DFT results

| compound | symmetry | case | functional | result |
|---|---|---|---|---|
| Sc-Rh-Zn compound Sc3RhZn2 | #164 | - | r²SCAN | ρ 5.74 g cm⁻³; formation energy ΔE_cp relative to the most competing phases 7 meV atom⁻¹; electronic DOS g(E_F) 0.44 per eV per atom |
| TlHo5Te4 | I4/m | - | r²SCAN | K_0 64 GPa |
| scandium hafnium nitride Sc3Hf2N4 | #164 | - | rev-vdW-DF2 | net magnetic moment μ 0.00 μB/atom |
| CdGaSbTe | Pca21 | temperature: 300 | r2SCAN+rVV10 | κ_L along the highest-κ direction at room temperature (r2SCAN, BTE) 4.60 W/mK; average LTC at room temperature excluding isotope scattering, from r2SCAN Boltzmann transport calculations 4.23 W/mK; four-phonon (4ph) share of scattering among the phonons responsible for heat transport at room temperature from the Peierls–Boltzmann equation in r2SCAN 17.0 %; κ-weighted median phonon MFP (r2SCAN, BTE, 300 K) 150.4 nm; phononic thermal conductivity κ_ph parallel to the crystallographic a axis at room temperature from the BTE at the r2SCAN level 3.95 W/mK; phonon thermal conductivity along b at room temperature from r²SCAN Boltzmann transport calculations 4.00 W/mK |
| Al2GeS | #122 | - | r2SCAN+rVV10 | K_0 71 GPa |
| HgGaAlSe4 | I-4 | - | r2SCAN+rVV10 | κ_L along the highest-κ direction at room temperature (r2SCAN, BTE) 2.15 W/mK |
| foordite tin niobate | - | (31-1) face | r²SCAN | surface energy σ 0.70 J/m2 |
| wurtsalt ZnZrN2 | - | element: Zn | r2SCAN, harmonic | lowest zone-centre optical mode frequency calculated with r2SCAN (negative if imaginary) 100 cm⁻¹; r2SCAN wavenumber of the highest optical mode at Γ excluding the non-analytical term 688 cm⁻¹; r2SCAN frequency of the softest cell-doubling mode (imaginary shown as negative) 59 cm⁻¹; largest imaginary phonon frequency (r2SCAN, given as negative, 0 if none) 0 cm⁻¹; max. phonon freq. (r2SCAN) 735 cm⁻¹; average phonon frequency (r2SCAN) 340 cm⁻¹ |
| magnesium telluride (MgTe) | #216 | temperature: 300 | Boltzmann equation in PET-MAD, on a structure that the potential relaxed and DFT didn't | κ_C/(κ_P + κ_C) at room temperature (phonon BTE, ML potential) 1.07 %; four-phonon scattering fraction for heat-carrying phonons at room temperature (BTE, MLIP) 19.0 %; Λ_50 at room temperature (phonon BTE, MLIP) 210.9 nm; κ_ph(300 K) along a from Boltzmann transport with a machine-learned force field 17.15 W/mK; lattice thermal conductivity κ_b at room temperature from BTE calculations with an ML potential 17.15 W/mK; c-axis lattice thermal conductivity at room temperature from the Boltzmann transport equation with a machine-learned potential 17.15 W/mK |
| zirconium tantalum nitride Zr4TaN4 | #87 | - | r2SCAN+rVV10 | formation enthalpy -1.74 eV per atom |
| niobium nickel arsenide NbNiAs2 | #62 | - | r2SCAN, with independent particles | k_film(193 nm) 2.58; index of refraction of the film at 193 nm 1.66; layer thickness d (OD = 3, λ = 193 nm) 41 nm |
| bismuth nickel indium oxide BiNi2InO6 | #146 | - | r2SCAN+U | highest magnetic moment on any atom 1.67 μB; saturation magnetization 0.00 T; energetic preference for ferromagnetism over the lowest-lying alternative ordering -35 meV per magnetic atom |
| Chevrel-phase Mo3Te4 | - | - | r2SCAN+rVV10 | formation enthalpy -0.29 eV per atom |
| TiSeCl | Pnma | - | r2SCAN+D4 | highest magnetic moment on any atom 0.72 μB; saturation magnetization 0.00 T; spin polarization ratio at the Fermi energy (absolute value) 0.00 %; energetic preference for ferromagnetism over the lowest-lying alternative ordering -21 meV per magnetic atom |
| Sr3Ge2O7 | #139 | - | r2SCAN+rVV10 | shear elastic modulus 98 GPa; Young's modulus 244 GPa |
| Lu-Pt-Sn compound LuPtSn | #189 | - | r²SCAN | r2SCAN-calculated λ × mean-squared phonon energy 30 meV²; Allen-Dynes logarithmic average frequency ω_ln calculated with the r2SCAN functional 8.5 meV |